Formula & Space group & System & Functional & VBM depth below vacuum [eV] \\
\hline
CoNb$_{2}$(P$_{2}$O$_{7}$)$_{3}$(010) surface & P2$_{1}$/c, no. 14 & terminated by O over O, a half layer of O and O, from the bulk band edges & r²SCAN+U & 8.5 \\